First-principles data

Crystal & Space group & Method & Result \\
\hline
NaLi$_{2}$CoH$_{6}$ & #164 & r2SCAN meta-GGA & 3d-projected electron count per Co site in the occupied bands 8.0; cobalt 3d band centre (filled states only, valence band top at zero) -0.65 eV; 1s-projected electron count per H site in the occupied bands 1.4; hydrogen 1s band centre (filled states only, valence band top at zero) -2.73 eV \\
Ti$_{3}$O$_{5}$ (trititanium pentaoxide) & #12 & r2SCAN+U & second-order elastic constant C$_{46}$ 2.3 GPa \\